{"compound": "cubic C", "space_group": "Fd3̄m", "system": "Cd(C) center, -2 charge state, excluding phonon scattering by free carriers", "method": "HSE06 (partly with r²SCAN force constants) + T-matrix and Boltzmann transport", "remark": "the same calculation in r2SCAN missed its lab check on dopants that give free carriers; from a small supercell, whose images affect the defect strongly", "defect concentration for a 10% reduction in lattice thermal conductivity at 300 K [cm^-3]": 1.1e+18, "defect concentration for a 50% reduction in lattice thermal conductivity at 300 K [cm^-3]": 1.7e+19}
{"compound": "wurtzite AlN", "space_group": "P6₃mc", "system": "Li(Al) center, charge state -2, free-carrier scattering neglected, directionally averaged", "method": "r²SCAN + T-matrix and Boltzmann transport", "remark": "this method missed its lab check on dopants that give free carriers; the defect's scattering is probably a little low", "defect concentration for a 10% reduction in lattice thermal conductivity at 300 K [cm^-3]": 1.7e+19, "defect concentration for a 50% reduction in lattice thermal conductivity at 300 K [cm^-3]": 2.2e+20}
{"compound": "BN", "space_group": "F-43m", "system": "C on B's site, charge +1, no free-carrier scattering", "method": "PBEsol (partly with r²SCAN force constants) + T-matrix and Boltzmann transport", "remark": "the same calculation in r2SCAN missed its lab check on dopants that give free carriers; the defect's scattering is probably a little low", "defect concentration for a 10% reduction in lattice thermal conductivity at 300 K [cm^-3]": 1.9e+20}
{"compound": "cubic BAs", "system": "Taᵢ center, +1 charge state, excluding phonon scattering by free carriers", "method": "HSE06 (partly with r²SCAN force constants) + T-matrix and Boltzmann transport", "remark": "the same calculation in r2SCAN missed its lab check on dopants that give free carriers; from a small supercell, whose images affect the defect strongly", "defect concentration for a 10% reduction in lattice thermal conductivity at 300 K [cm^-3]": 1.8e+17, "defect concentration for a 50% reduction in lattice thermal conductivity at 300 K [cm^-3]": 1.7e+18}
{"compound": "Si-I", "system": "As(Si) center, +1 charge state, excluding phonon scattering by free carriers", "method": "PBEsol (partly with r²SCAN force constants) + T-matrix and Boltzmann transport", "remark": "the same calculation in r2SCAN missed its lab check on dopants that give free carriers", "defect concentration for a 10% reduction in lattice thermal conductivity at 300 K [cm^-3]": 1.2e+19, "defect concentration for a 50% reduction in lattice thermal conductivity at 300 K [cm^-3]": 2.5e+20}
{"compound": "zincblende GeSi", "space_group": "F4̄3m", "system": "Ta(Si) center, ordered supercell, defect charge +1, Ta displaced from the lattice site, akin to a vacancy–interstitial complex, excluding scattering by free carriers", "method": "PBEsol (partly with r²SCAN force constants) + T-matrix and Boltzmann transport", "remark": "the same calculation in r2SCAN missed its lab check on dopants that give free carriers; from a small supercell, whose images affect the defect strongly; the real, disordered material conducts heat much less well; the force constants are rough", "defect concentration for a 10% reduction in lattice thermal conductivity at 300 K [cm^-3]": 8.9e+17, "defect concentration for a 50% reduction in lattice thermal conductivity at 300 K [cm^-3]": 1.4e+19}
{"compound": "diamond-cubic Ge", "space_group": "Fd-3m", "system": "Al on Ge's site, charge -1, no free-carrier scattering", "method": "r²SCAN + T-matrix and Boltzmann transport", "remark": "this method missed its lab check on dopants that give free carriers", "defect concentration for a 10% reduction in lattice thermal conductivity at 300 K [cm^-3]": 5.8e+19, "defect concentration for a 50% reduction in lattice thermal conductivity at 300 K [cm^-3]": 8.9e+20}
{"compound": "3C-SiC", "space_group": "F-43m", "system": "Sn on C's site, neutral", "method": "PBEsol (partly with r²SCAN force constants) + T-matrix and Boltzmann transport", "remark": "the same calculation in r2SCAN missed its lab check; may not be converged in the phonon mesh", "defect concentration for a 10% reduction in lattice thermal conductivity at 300 K [cm^-3]": 1.7e+18, "defect concentration for a 50% reduction in lattice thermal conductivity at 300 K [cm^-3]": 3.9e+19}
{"compound": "zinc-blende GaAs", "space_group": "F-43m", "system": "Se on As's site, charge +1, no free-carrier scattering", "method": "HSE06 (partly with r²SCAN force constants) + T-matrix and Boltzmann transport", "remark": "the same calculation in r2SCAN missed its lab check on dopants that give free carriers; the defect's scattering is probably a little low", "defect concentration for a 10% reduction in lattice thermal conductivity at 300 K [cm^-3]": 9.1e+19}
{"compound": "sapphire (Al₂O₃)", "system": "P(Al) center, neutral charge state, isotropic average", "method": "HSE06 (partly with r²SCAN force constants) + T-matrix and Boltzmann transport", "remark": "the same calculation in r2SCAN missed its lab check", "defect concentration for a 10% reduction in lattice thermal conductivity at 300 K [cm^-3]": 4.1e+19, "defect concentration for a 50% reduction in lattice thermal conductivity at 300 K [cm^-3]": 7.9e+20}
{"compound": "cubic AlP", "system": "Na(Al) center, -2 charge state, excluding phonon scattering by free carriers", "method": "PBEsol (partly with r²SCAN force constants) + T-matrix and Boltzmann transport", "remark": "the same calculation in r2SCAN missed its lab check on dopants that give free carriers; the defect's scattering is probably a little low", "defect concentration for a 10% reduction in lattice thermal conductivity at 300 K [cm^-3]": 3.2e+18, "defect concentration for a 50% reduction in lattice thermal conductivity at 300 K [cm^-3]": 7.8e+19}
{"compound": "zincblende AlAs", "system": "Oᵢ center, -2 charge state, excluding phonon scattering by free carriers", "method": "r²SCAN + T-matrix and Boltzmann transport", "remark": "this method missed its lab check on dopants that give free carriers; the defect's scattering is probably a little low", "defect concentration for a 10% reduction in lattice thermal conductivity at 300 K [cm^-3]": 2.7e+18, "defect concentration for a 50% reduction in lattice thermal conductivity at 300 K [cm^-3]": 3.7e+19}